crystal  space group  case  theory  remark  result
amorphous In-Ga oxide (In:Ga = 1:2)  -  O atom (bonded to 1 In and 2 Ga; to 2 In and 2 Ga without the defect; 3.41 Å from the defect) at interstitial H (charge -1; as a hydroxyl; nearest metals In at 2.5 Å, In at 2.5 Å, In at 2.5 Å, Ga at 2.9 Å and Ga at 3.1 Å)  HSE06 on r2SCAN geometries  such values missed their lab check; a learned potential made the glass; metals trap two of the electrons, and in HSE06 such forms are almost never as stable as charge +1; includes a lasting rearrangement of the glass  nuclear quadrupole coupling constant C_Q of ¹⁷O 6.31 MHz
amorphous InGaZnO₄ with a low mass density of 5.53 g cm⁻³  -  Zn atom (bonded to 3 O; to 4 O without the defect; 1.69 Å from the defect) at an O vacancy with one H 2.7 Å away (charge -1; as H on metal; the missing O was bonded to 2 In and 1 Zn; the metals nearest to the vacant site are Zn at 1.7 Å, In at 1.7 Å, In at 2.3 Å, Zn at 3.2 Å and In at 3.3 Å)  LAK on r2SCAN geometries  such values missed their lab check; a learned potential made the glass; metals trap two of the electrons, and in HSE06 such forms are almost never as stable as charge +1; the sign means little, as η is near 1  ⁶⁷Zn quadrupolar coupling constant C_Q 10.8 MHz
2H-WS₂:Fe (P63/mmc, [Fe] = 7.7×10²⁰ cm⁻³, 4.17% of W sites)  -  layered bulk, periodic neutral impurities, cell held at the host r2SCAN+rVV10 lattice, point group -6m2 at the dopant, SOC neglected  LAK on r2SCAN+rVV10 geometries  not checked against measurements; another form is close in energy, and other methods may prefer it; the valence band edge is ill-defined  mean energy of the majority-spin Fe d level in the valence band above the valence band edge -0.48 eV; bottom of the majority-spin Fe d level in the valence band (above the valence band edge) -0.52 eV; maximum energy of the majority-spin Fe d level in the valence band, relative to the valence band maximum -0.42 eV; occupation of the Fe d state in the valence band, majority-spin channel 100 %; share on Fe of the majority-spin Fe d level in the valence band 27 %
hydroxylated monoclinic ZrO2(-111), with 4.5 bridging OH per nm²  -  reaction O-H* + Zr(MeCp)2Me(OMe) → O-Zr(MeCp)2Me* + MeOH (first ligand exchange), 1.33 nm² cell  r2SCAN+rVV10  not checked against measurements  ΔE_rxn (separated reactants → separated products) -0.93 eV; reaction energy from isolated reactants to adsorbed products (before desorption) -1.32 eV; ΔE for desorption of the volatile product 0.39 eV
β-phase Ga₂O₃ (C2/m) at a doping level of 3.2×10²¹ cm⁻³ (Ta substituting for 8.33% of the Ga atoms)  -  ordered neutral dopants, site CN = 6 (O neighbors), undoped-host lattice (r2SCAN), site sym. m, w/o SOC  TASK on r2SCAN geometries  not checked against measurements; dopant states pin the Fermi level, so the carrier count is an estimate  mean energy of the third-lowest majority-spin Ta d conduction-band level relative to the VBM 6.04 eV; bottom of the third-lowest majority-spin Ta d level in the conduction band (above the valence band edge) 6.00 eV; top of the third-lowest majority-spin Ta d level in the conduction band (above the valence band edge) 6.25 eV; occupation of the third-lowest majority-spin Ta d level in the CB 0.0 %; share on Ta of the third-lowest majority-spin Ta d level in the conduction band 75 %
Ta₂N  P-31m, trigonal  Ar bound to the Ta vacancy, argon with 4 N and 5 Ta in its coordination shell  r2SCAN  -  Ar vibrational energy ħω (lowest of three modes, frozen host lattice) 28 meV; Ar LVM energy (middle of 3 modes, fixed host) 28 meV; highest of the three localised-mode energies of argon (frozen host) 36 meV
Zn diffusion along the (21-31) twin boundary in hcp Ru  -  -  r2SCAN  this method missed its lab check  segregation energy relative to the most stable site in bulk Ru (negative = favourable) -0.62 eV
gas-phase oxidative-addition pathway from RhCl(CO)₂ + H₂S to RhH(SH)Cl(CO)₂  -  -  CCSD(T)//ωB97X-D3(BJ)  the same calculation in ωB97M-V missed its lab check on transition metals' reaction enthalpies  enthalpy of reaction at 298 K -41.4 kJ mol⁻¹
non-crystalline Ga-Zn oxide of metal composition Ga:Zn = 5:1  -  O atom (bonded to 3 Ga; 2.52 Å from the defect) at an O vacancy with two H 2.7 and 4.2 Å away (charge +2; as one H on metal and a hydroxyl; the missing O was bonded to 3 Ga; the metals nearest to the vacant site are Ga at 2.0 Å, Ga at 2.1 Å, Ga at 2.4 Å, Ga at 2.8 Å and Ga at 3.4 Å)  LAK on r2SCAN geometries  such values missed their lab check; a learned potential made the glass  nuclear quadrupole coupling constant C_Q of ¹⁷O 3.55 MHz
aqueous [GeCl(OH)₄]⁻/[GeCl(OH)₂]⁻ redox couple (reduction consumes 2 H⁺ and 2 e⁻ and releases 2 H₂O)  -  -  DLPNO-CCSD(T)/CBS//B3LYP-D4 plus ωB97M-V/SMD solvation with no outer waters  the same calculation in ωB97M-V/SMD missed its lab check; the method's mean absolute error on like measurements is 0.29 V  E° vs SHE -0.06 V
non-crystalline In-Zn oxide of metal composition In:Zn = 1:5  -  Zn atom (bonded to 4 O at 1.95 to 2.04 Å), pristine, quenched model 3  r2SCAN with semicore states  such values missed their lab check; a learned potential made the glass  ⁶⁷Zn quadrupolar coupling constant C_Q 15.9 MHz
GaN  -  point defect Taᵢ, spin magnetic moments of 0 and 1 μB in charge states +3 and +2, respectively  DD-r2SCAN  the same atoms are lower as another defect; such values missed their lab check  vertical emission energy for radiative capture of an electron by the defect in charge state +3 0.64 eV; E_opt (vertical), electron photoionization to the conduction band from charge +2 1.96 eV; classical (Franck-Condon) emission energy for radiative hole capture at charge +2 1.73 eV; vertical absorption energy for exciting a valence band electron to the defect at charge +3 3.05 eV
monoclinic HfO₂  P2₁/c, monoclinic  V_O–Sc_Hf center, charge +2, spin 1/2, on the O site with 3 Hf at a mean 2.08 Å, about C1 symmetry, nucleus: Hf with 7 O at 2.04 to 2.26 Å, 4.61 Å from the atom with the most spin  PBEsol on HSE06 geometries  the isotropic part lacks core polarization  isotropic hyperfine coupling constant of ¹⁷⁷Hf 1.93 MHz; ¹⁷⁷Hf dipolar HFC A_dip (A∥ = A_iso + 2A_dip) 1.32 MHz
interstitial O near the interface of orthorhombic Hf0.5Zr0.5O2(100) on amorphous SiO2  -  0.8 Å into the amorphous SiO2 from interface 2, bonded to 1 O + 1 Si at charge +2, bonded to 1 Hf + 2 Si at charge -2  HSE06  one site in one model  total spin magnetization in charge state 0 0.00 Bohr magnetons; shortest bond length of the O atom, to O, charge state 0 1.429 Å; IAO-based partial atomic charge on O at total charge 0 -0.43 e
missing O atom with H added, near the boundary of amorphous ZrO₂ on amorphous Al₂O₃  -  5.2 Å from interface 1 on the amorphous Al₂O₃ side  HSE06  one site in one model; includes a wider rearrangement of the stack; not checked against measurements  binding energy with respect to atomic H (positive = exothermic binding), q = +1 → +1 4.37 eV
thermal Ni₂Si ALD with Ni(PF₃)₄ as the precursor followed by SiHCl₃ and then H₂ as co-reactants on the Ni-terminated (100) face of δ-Ni₂Si (b axis shortest, c axis longest)  -  doses: 10 Pa for 2 s then 100 Pa for 10 s then 100 Pa for 10 s, with 5 s purges  a mean-field microkinetic model on r2SCAN+rVV10//rev-vdW-DF2 (worse than guessing on published processes)  this model missed its lab check; growth from the precursor alone may be false; unlimited, CVD-like growth from an endless supply of gas; the precursor alone deposits more if its residues can form a compound  net growth per cycle (GPC) of Ni at 400 °C 1.6 atoms/nm²; net growth per cycle (GPC) of Si at 400 °C 1.1 atoms/nm²
aqueous-phase hydrolysis of the Si-Ge linkage by water in the Si(GeH₃)(SiH₃)(OH)-GeH₃ cluster representing SiGe  -  3 additional explicit water molecules, pure water, direct pathway without an adduct  ωB97M-V/SMD//B3LYP-D4  this method missed its lab check; ωB97M-V's barriers for Ge and SiGe are far above those from measured etch rates  ΔE‡_elec(gas) contribution to ΔG‡ (25 °C) 86.8 kJ mol⁻¹; solvation part of ΔG_act (continuum model, T = 25 °C) -43.1 kJ mol⁻¹; vibrational zero-point term in the activation Gibbs energy at T = 25 °C -1.6 kJ mol⁻¹; thermal enthalpy term in the activation free energy at 25 °C -2.7 kJ mol⁻¹; −TΔS contribution to ΔG‡ at 25 °C 50.5 kJ mol⁻¹
a Si vacancy near the interface of nitrided SiO2 on the polar faces of 4H-SiC  -  3.8 Å into the 4H-SiC from interface 2, the C face, (000-1), of 4H-SiC against nitrided SiO2, at a site bonded to 4 C  r2SCAN  one site in one model; shallow levels aren't counted; the defect moves or rebonds away from this site; its rebonding leaves an atom further out short of a bond  most stable defect charge state at the valence-band edge of 4H-SiC 2 e; q at E_F = E_CBM (4H-SiC) -3 e
a-InGaZnO (In:Ga:Zn = 2:1:3)  -  O atom (bonded to 1 In, 1 Ga and 2 Zn; 2.75 Å from the defect) at an O vacancy (charge +2; the missing O was bonded to 2 In and 1 Zn; nearest metals In at 2.3 Å, In at 2.5 Å, Zn at 2.8 Å, Ga at 2.9 Å and Ga at 3.0 Å)  r2SCAN  such values missed their lab check; a learned potential made the glass  nuclear quadrupole coupling constant C_Q of ¹⁷O -4.33 MHz; EFG tensor asymmetry 0.85
decomposition Ti(CH₂)(CH₃)* → Ti(CH₃)* + CH₂* on Si/Ti-terminated C54-structured TiSi₂(131) (axes a < b < c)  -  -  optB88-vdW//rev-vdW-DF2  this method puts whole depositions too far uphill  reaction energy E_rxn, non-interacting separate adsorbates 0.39 eV
Si/Ti-terminated TiSi(210) with F in a subsurface interstitial position  -  axes b < c < a, the most weakly bound atom of an adsorbed layer of 5.1 F atoms/nm² (5 per cell), with the others left on the surface, most stable site 2.15 to 4.3 Å deep  r2SCAN+rVV10 on rescaled rev-vdW-DF2 geometries  the same calculation in rev-vdW-DF2 missed its lab check on pure metals  energy referenced to fluorine adsorbed on the surface 2.46 eV
CH₃CH₂O adsorbed on the Mo(110) surface with 2.3 preadsorbed acetylacetonate ligands per nm²  -  1.75 nm² cell, acac: acetylacetonate  optB88-vdW//rev-vdW-DF2  the same calculation in rev-vdW-DF2 missed its lab check on clean surfaces; the layer has a lower arrangement that the search missed  formation energy taking CH₄(g), H₂O(g) and H₂(g) as reference states -0.14 eV
HfZrO₄  Pc, monoclinic  Si_Hf–La_Hf center, polar orthorhombic phase, Hf and Zr in alternate (001) planes, charge 0, spin 1/2, about C1 symmetry, nucleus: Hf with 7 O at 2.07 to 2.20 Å, 2.14 Å from the atom with the most spin  r2SCAN on HSE06 geometries  a lower, rearranged state exists  Voronoi spin population of the atom -0.009 electrons
amorphous In-Ga oxide (In:Ga = 1:1)  -  O atom (bonded to 1 In and 2 Ga; 3.70 Å from the defect) at two interstitial H from a split H2 (charge 0; as one H on metal and a hydroxyl; the metals nearest to either H are In at 1.8 Å, Ga at 2.3 Å, In at 2.7 Å, In at 2.7 Å and In at 2.8 Å)  r2SCAN  not checked against measurements; a learned potential made the glass; with the core hole its sign may differ  O 1s BE shift (initial state only) vs. mean O BE of the defect-free film 0.83 eV; initial-state ΔBE(O 1s) vs. the same atom without the defect 0.18 eV
diamond cubic Si  Fd-3m  Se on Si's site next to interstitial Cl, in its lowest form at each charge  r2SCAN  -  P_min (q = 0), lowest principal value of the elastic dipole tensor P_ij (P > 0 for expansion) 4.3 eV; median of the three elastic dipole tensor eigenvalues for the defect with charge 0 (positive when the crystal tends to expand) 5.0 eV; highest principal component of the elastic dipole tensor, P_max (charge state 0, positive for expansion of the host) 30.9 eV
elementary step Rh(acac)3* → Rh(acac)2* + acac* on Rh(211) with 1.1 acac nm⁻² preadsorbed  -  1.78 nm² cell, acac: acetylacetonate  RPBE//rev-vdW-DF2  any barrier to entering the layer is left out; DFT didn't follow the whole path  transition-state energy relative to the gas-phase reactant 2.72 eV
F-covered Cu(100) at a coverage of 3.9 F atoms/nm², starting from the clean surface  -  periodic surface cell, 1.01 nm² in area  r2SCAN+rVV10  -  avg. Bader partial charge prior to modification, surface Cu binding 1 added F -0.02 e; average Bader charge on surface Cu atoms with 1 added F, after surface modification 0.28 e; average backbond length to Cu before the modification for surface Cu bound to 1 of the added F (intact backbonds only) 2.499 Å; mean bond distance from surface Cu carrying 1 added F to its back-bonded Cu neighbors, intact bonds, after modification 2.542 Å
uncovered (0001) surface of the hexagonal phase of La₂O₃  -  ordered monolayer of the amine C8H19N (R-NH2 → RNH2*, R = octyl)  optB88-vdW on rev-vdW-DF2 geometries  not checked against measurements; a small difference, which magnifies errors  grafting energy per additional molecule between grafting densities of 2.99 and 3.74 nm⁻² (negative = favourable) -1.8 eV; grafting energy per additional molecule between grafting densities of 3.74 and 4.99 nm⁻² (negative = favourable) -0.5 eV
a Si dangling bond (backed by three N) with added Br near the interface of SiO2 on Si3N4  -  6.8 Å into the amorphous Si3N4 from interface 1  HSE06  one site in one model; the site was built around H, so may be tight; a lower structure may be missing; not checked against measurements  ΔE_pass relative to Br₂ molecules, E_F at mid-gap of a-Si₃N₄ (negative = exothermic) -0.03 eV; defect passivation energy using HBr precursor, 1/2 H₂ released, mid-gap Fermi level of amorphous Si₃N₄ (negative = energy released) 0.52 eV
N at the Σ5(001) twist GB in fcc Ir  -  interstitial impurity, 2.71 impurity atoms per nm²  PBEsol with spin–orbit coupling + Landauer transport  the same calculation in r2SCAN missed its lab check on pure metals' clean boundaries; may not be converged  solute contribution to the specific grain boundary resistance -0.025 fΩ m²; resistance-area product 0.587 fΩ m²; ⟨R⟩, average electron reflection probability 53.0 %; Landauer G/A 0.9035 ×10¹⁵ S/m²
amorphous Ga₂O₃  -  Ga atom (bonded to 4 O; 2.46 Å from the defect) at an O vacancy holding two H (charge +2; as one H on metal and a hydroxyl; the missing O was bonded to 3 Ga; nearest metals Ga at 1.9 Å, Ga at 2.3 Å, Ga at 2.5 Å, Ga at 2.7 Å and Ga at 2.9 Å)  r2SCAN  not checked against measurements; a learned potential made the glass; without the cell's charged background, about 0.2 eV higher per unit of positive charge; with the core hole its sign may differ  Ga 1s BE shift (initial state only) vs. mean Ga BE of the defect-free film 0.63 eV; initial-state ΔBE(Ga 1s) vs. the same atom without the defect 0.42 eV
anatase TiO₂  -  point defect Cr_Ti, spin magnetic moments of 1 and 2 μB in charge states +1 and 0, respectively  DD-r2SCAN  such values missed their lab check  vertical emission energy for radiative capture of an electron by the defect in charge state +1 1.42 eV; E_opt (vertical), electron photoionization to the conduction band from charge 0 3.69 eV